Computed values

## Au2In (Cmc21)
r2SCAN-L results
density of states within about 0.2 eV of the Fermi level: 0.294 states/eV per atom

## V3SiC (Cmcm), (110) surface, 8.6 Å film
HISS results
remark: doubtful: it includes the strain energy of another functional's geometry
surface energy: 3.17 J/m²

## Ga2BP3 (P3m1), neutral Ga vacancy (site 4 of 4), 48-atom cell
r²SCAN results
remark: doubtful: the moment doesn't fit the electron count, so bands are partly filled on this k-mesh
net spin moment of the cell: 1.175 μB
largest spin moment on one atom: 0.381 μB

## Sr2SnI6 (R-3m), In substituting for Sn, 1 in 4
r2SCAN+D3(BJ)-ATM results
substitution energy: 0.24 eV

## CaIrSn (P4/nmm)
r²SCAN results
volume: 23.2 Å³ per atom

## RbSb (P21/c), S substituting for Sb (8-fold site), 1 in 16
HSE results
calculated widest gap near the Fermi level: 0.759 eV
calculated gap between filled and empty levels: 0.759 eV
net spin moment of the cell: 1 μB
largest spin moment on one atom: 0.266 μB
experiment: undoped RbSb (P212121): band gap 0.88 eV

## Ca3Mg2Cu2P4 (P-3m1), neutral P vacancy (7-fold site), 33-atom cell
HSE results
remark: doubtful
net spin moment of the cell: 0.500 μB
largest spin moment on one atom: 0.016 μB

## HfPt2S6 (R-3), sheet, 2 layers
r2SCAN+D3(BJ)-ATM results
hole mass (harmonic mean over directions): 1.044 m_e

## RbKAuP (Amm2), Ge substituting for P (6-fold site), 1 in 8
DFT-LDA results
remark: doubtful: the moment doesn't fit the electron count, so bands are partly filled on this k-mesh
net spin moment of the cell: 0.770 μB
largest spin moment on one atom: 0.301 μB

## Zr2NbPt9 (P4/mmm), Cu substituting for Pt (site 2 of 4), 1 in 18
optPBE-vdW results
remark: doubtful: it includes the strain energy of another functional's geometry
substitution energy: 1.44 eV

## CdI2-type silicon disulfide (P-3m1), Mo substituting for Si, 1 in 9
rVV10 results
net spin moment of the cell: 2 μB
largest spin moment on one atom: 1.283 μB

## Ta2RuNiSi2 (R3m)
HSE results
calculated band gap: 1.27 eV

## CaCu2P2 (P4/nmm), (100) surface plane, 6.0 Å film
r²SCAN results
density of states within about 0.2 eV of the Fermi level: 0.475 states/eV per atom

## MgSnIn4Se8 (R3m), neutral In vacancy (6-fold site), 28-atom cell, from the pure elements
r²SCAN results
defect formation energy: 1.62 eV

## Y6Si2SbTe3 (P-1), In substituting for Si, 1 in 6
r2SCAN+SOC results
remark: doubtful: it includes the strain energy of another functional's geometry
substitution energy: 1.32 eV

## γ-iron, Ge substitutional, 1 in 27
r2SCAN+rVV10 results
density of states within about 0.4 eV of the Fermi level: 0.811 states/eV per atom
spin polarisation near the Fermi level: -67.62 %
largest spin moment on one atom: 2.893 μB

## W3MoS5Te3 (Cm), neutral W vacancy (site 3 of 3), 24-atom cell
r2SCAN+D3(BJ) results
mean outward shift of the defect site's first shell of neighbours: -0.265 Å
largest shift of a host atom: 0.539 Å

## Au6AgIn3 (P21/m), neutral Ag on the In site (next to 7 Au and 1 In), 40-atom cell, from the pure elements
BEEF-vdW results
remark: doubtful: it includes the strain energy of another functional's geometry
defect formation energy: 0.23 eV

## Mg6Rh2Pt (P-3m1), Zn substituting for Pt, 1 in 4
GGA-PBEsol results
substitution energy: 1.80 eV

## Nb2Se9 (C2/c), neutral Se vacancy (site 5 of 5), 44-atom cell, Se-rich
r2SCAN+rVV10 results
remark: doubtful: it includes the strain energy of another functional's geometry
defect formation energy: 1.01 eV

## LaMnGe (P4/nmm)
PBEsol+DMFT results
largest lasting moment of a d shell in the paramagnet: 3.583 μB
largest instantaneous moment of a d shell: 3.727 μB

## Sr3Lu4O9 (R3), neutral Lu vacancy (site 4 of 4), 32-atom cell, from the pure elements
r²SCAN results
defect formation energy: 12.91 eV

## CaY2As2 (P4/mbm), (100) surface plane, 11.6 Å film
WC results
work function: 3.54 eV

## Co3Pd3Ni (R3m), (11-20) surface plane, 3.9 Å film
r²SCAN results
net moment: 1.16 μB per atom